{"formula": "interstitial C near the polar-face SiO2/4H-SiC interfaces, model 3", "case": "1.5 Å into the 4H-SiC from interface 1, the Si face, (0001), of 4H-SiC against SiO2, bonded to 2 C + 1 Si at charge +2, bonded to 1 C + 3 Si at charge -2", "xc": "DFT-r2SCAN", "remark": "one site in one model; shallow levels aren't counted; the defect moves or rebonds away from this site; its depth differs with its charge", "stable charge with the Fermi level at the VBM of 4H-SiC [e]": 2, "stable charge with the Fermi level at the CBM of 4H-SiC [e]": -1}
{"formula": "interstitially incorporated C close to where the Al2O3 film meets the 4H-SiC(0001) substrate", "case": "3.6 Å into the 4H-SiC from interface 2, the C face, (000-1), of 4H-SiC against Al2O3, bonded to 1 C + 3 Si at charge +2, bonded to 1 C + 3 Si at charge -2", "xc": "DFT-HSE06", "remark": "one site in one model; shallow levels aren't counted; includes a wider rearrangement of the stack", "stable charge with the Fermi level at the VBM of 4H-SiC [e]": 2, "stable charge with the Fermi level at the CBM of 4H-SiC [e]": -2}